Computed values

Formula, Space group, System, Theory, Remark, Result
Ga2TeS, "R3m, #160", "under uniaxial strain of -3% in the [1-100] direction, other dimensions fixed", GW (G0W0@r2SCAN), -, calculated E_gap 1.6 eV
ZrPdCuIn, "F-43m, #216", -, PET-OMat-S (machine-learned potential), -, isotropic aggregate VP 4.450 km s⁻¹; aggregate shear-wave velocity VS 2.056 km s⁻¹; elastic-constant Debye temperature TD 265.9 K
Sc2Ni9Ga, "P4/mmm, #123", +1.2% (001) biaxial strain, HSEsol, -, calculated E_gap 0.0 eV
FeGaO4, "I41md, #109", -1.6% (001) biaxial strain, CHGNet 0.3.0 (machine-learned potential), -, energy difference ΔE with respect to the unstrained lattice 2.714 meV atom⁻¹; average in-plane stress (σxx + σyy)/2 (tensile > 0) -2.594 GPa
Ta4W5, "I4/mmm, #139", -, MACE-MPA-0 (machine-learned potential), -, heat of formation -0.1 eV per atom
InZr4SnN4, Cm, -, DFT (PBEsol), -, heat of formation -1.1 eV per atom
V2Nb2CN, "P3m1, #156", -, vdW-DF-C09, doubtful: it includes the strain energy of another functional's geometry, heat of formation -0.8 eV per atom
K5H4Br, "R-3m, #166", -, DFT-LDA, -, calculated E_gap 3.2 eV